## Co solute at the Σ13 (320)/[001] symmetrical tilt grain boundary of fcc Cu, substitutional at the most compressed Cu site, one solute per 0.69 nm²
r2SCAN results
remark: this method missed its lab check
solute binding energy relative to a substitutional site in bulk Cu, negative if bound: 0.09 eV

## Ti at the Cu/TiN coincidence interface (Cu(111) ∥ TiN(111), Ti-terminated), areal solute density 1/0.66 nm⁻², commensurate 4:3 surface cells, θ = 30°, ε(TiN) = -2.4%, -2.4%
r2SCAN results
remark: not checked against measurements; an idealized interface, with no sites tried inside the TiN
segregation energy at the most stable site, relative to a substitutional site in bulk Cu (negative = favorable segregation): -0.25 eV

## S segregated to the coincidence interface between Cu(111) and Ru(0001), substitutional Cu site, distance to interface 0.7 Å, area per solute atom 0.72 nm², surface unit cell ratio 13:12, rotation angle 16.1°, Ru strain -2.7% and -2.7%
r2SCAN results
remark: not checked against measurements; an idealized interface, with no sites tried inside the Ru
solute binding energy relative to a substitutional site in bulk Cu, negative if bound: -0.60 eV

## Ta at the Cu(111)‖3C-SiC(111) coincidence interface, SiC being Si-terminated, solute on the most open Cu site, one per 0.72 nm², 13:9 cell match, 13.9° rotation, SiC strain -1.4% and -1.4%
r2SCAN results
remark: not checked against measurements; an idealized interface, with no sites tried inside the SiC
solute binding energy relative to a substitutional site in bulk Cu, negative if bound: -0.48 eV

## palladium at the coincidence-lattice interface of copper (111) with the nitrogen-terminated (0001) face of WC-type TaN, substituting on the most compressed Cu site, one solute atom per 0.66 nm², matched at 4:3 surface cells, rotated by 30°, TaN strained by -0.6% and -0.6%
r2SCAN results
remark: not checked against measurements; an idealized interface, with no sites tried inside the TaN
solute binding energy relative to a substitutional site in bulk Cu, negative if bound: 0.56 eV

## Ag at the Cu(111)/α-quartz SiO$_{2}$(0001) coincidence interface with O-terminated SiO$_{2}$, areal solute density 1/0.66 nm⁻², commensurate 4:1 surface cells, θ = 0°, ε(SiO$_{2}$) = 2.8%, 2.8%
r2SCAN results
remark: not checked against measurements; an idealized interface, with no sites tried inside the SiO2
segregation energy at the most stable site, relative to a substitutional site in bulk Cu (negative = favorable segregation): -0.31 eV

## Zr at the coincidence interface of Cu(111) with Ta-terminated trigonal Ta2N(0001), substituting on the most open Cu site, one solute atom per 0.72 nm², matched at 13:9 surface cells, rotated by 13.9°, Ta2N strained by -1.2% and -1.2%
r2SCAN results
remark: not checked against measurements; an idealized interface, with no sites tried inside the Ta2N
solute binding energy relative to a substitutional site in bulk Cu, negative if bound: -0.24 eV

## interfacial Ru in the Cu(111)/Si$_{3}$N$_{4}$(0001) coincidence interface (beta polymorph of Si$_{3}$N$_{4}$), solute on the most open Cu site, one per 0.50 nm², 9:1 cell match, 0° rotation, Si$_{3}$N$_{4}$ strain -0.3% and -0.3%
r2SCAN results
remark: not checked against measurements; an idealized interface, with no sites tried inside the Si3N4
solute binding energy relative to a substitutional site in bulk Cu, negative if bound: 0.37 eV

## Hf-doped Cu(111)/bcc Ta(110) coincidence interface, 0.78 nm² of interface per solute atom, supercell with 14:10 surface cells, rotation angle 10.2°, in-plane strains in Ta of 3.1% and -2.7%
RPBE results
remark: not checked against measurements; an idealized interface, with no sites tried inside the Ta
segregation energy at the most stable site, relative to a substitutional site in bulk Cu (negative = favorable segregation): -0.42 eV